Hg5SnSe4Te2 [Pmm2] by DFT (PBEsol) → E_f 0.00 eV/atom
Cu1 Sn1 [P6/mmm] by SCAN+rVV10 (remark: doubtful: it includes the strain energy of another functional's geometry) → E_f 0.08 eV/atom
Sn2 Te1 [Cmcm] by HSE06 hybrid DFT (remark: doubtful: it includes the strain energy of another functional's geometry) → E_f -0.06 eV/atom
Sc5P4Sb [R-3m] by DFT (PBEsol) → E_f -1.43 eV/atom
Li4Hf2Se5S [Pm] by PET-OMat-S (machine-learned potential) → E_f -1.35 eV/atom
Ir1 O6 Pt1 Sr2 [P-3m1] by MS-PBEl (remark: doubtful: it includes the strain energy of another functional's geometry) → E_f -1.38 eV/atom
F6 I1 Rb1 [R-3m] by DFT (PBEsol) → E_f -2.01 eV/atom
LaY2RhPd2Si3 [Amm2] by r2SCAN meta-GGA → E_f -0.93 eV/atom
Rh4 Ti3 V1 [I4/mmm] by HSE06 hybrid DFT (remark: doubtful: it includes the strain energy of another functional's geometry) → E_f -0.86 eV/atom
Fe1 Ga1 Si2 [Cmcm] by r2SCAN meta-GGA → E_f -0.05 eV/atom
ordered In0.125Sc0.875N [R-3m] by GAM (remark: doubtful: it includes the strain energy of another functional's geometry) → E_f -1.02 eV/atom
Fe2 Nb3 W1 [P4/mmm], spins ferromagnetic by DFT-LDA (remark: doubtful: it includes the strain energy of another functional's geometry) → E_f 0.00 eV/atom
Al2 Co1 Nb1 Ni2 [Pmma] by DFT (PBEsol) → E_f -0.46 eV/atom
CaIr2In2 [I4/mmm], started as Fmmm by DFT-LDA (remark: doubtful: it includes the strain energy of another functional's geometry) → E_f -0.22 eV/atom
Fe6GaTl [P4/mmm] by HSE06 hybrid DFT (remark: doubtful: it relaxed to a cell whose proportions differ from the given one's by over 8%) → E_f 0.08 eV/atom
Ge1 Re1 Ta1 [P-62m] by DFT-LDA (remark: doubtful: it includes the strain energy of another functional's geometry) → E_f -0.20 eV/atom
Si1 Sn1 Zr3 [Cmmm] by DFT-LDA (remark: doubtful: it includes the strain energy of another functional's geometry) → E_f -0.76 eV/atom
Co2 In4 Li1 Ti4 [P2/m] by SevenNet-l3i5 (machine-learned potential) → E_f -0.32 eV/atom
ordered MgS0.25Se0.5Te0.25 [I-42m] by PBEsol+D3(BJ) (remark: doubtful: it includes the strain energy of another functional's geometry) → E_f -1.13 eV/atom
Ag1 Sc1 Sr1 Te3 [P21/m] by MACE-MPA-0+D3(BJ) (machine-learned potential) (remark: doubtful: it relaxed to a cell whose proportions differ from the given one's by over 8%) → E_f -1.15 eV/atom
Cu1 Ir1 Mn1 Ti1 [P42/mmc] by r2SCAN meta-GGA (remark: doubtful) → E_f -0.45 eV/atom
Pd6 Sb1 Y1 [P4/mmm] by optB88-vdW (remark: doubtful: it includes the strain energy of another functional's geometry) → E_f -0.60 eV/atom
ordered BiSbS0.5Te2.5 [R3m] by DFT-LDA (remark: doubtful: it includes the strain energy of another functional's geometry) → E_f -0.19 eV/atom
La2 S9 Sc1 Y3 [P3m1] by r2SCAN meta-GGA → E_f -2.28 eV/atom
LiZrCoPb [P4222] by DFT (PBEsol) → E_f -0.13 eV/atom
Mn1 O6 Ru1 Sr2 [P4/mcc] by r2SCAN meta-GGA → E_f -2.35 eV/atom
BaBi2Se6 [P-31m] by r2SCAN meta-GGA → E_f -0.52 eV/atom
InCoGaF6 [C2] by r2SCAN meta-GGA → E_f -2.42 eV/atom
Co1 Cu1 Ru1 Ti1 [Pmmm] by mBEEF (remark: doubtful: it includes the strain energy of another functional's geometry) → E_f -0.30 eV/atom
ordered PtS0.4Se0.8Te0.8 [P3m1] by r2SCAN-L (remark: doubtful: it includes the strain energy of another functional's geometry) → E_f -0.34 eV/atom
ScRh2Ga4 [R-3m] by DFT (PBEsol) → E_f -0.68 eV/atom
Tl3Ga3Se4Te2, sheet by DFT-LDA (remark: doubtful: it includes the strain energy of another functional's geometry) → E_f -0.22 eV/atom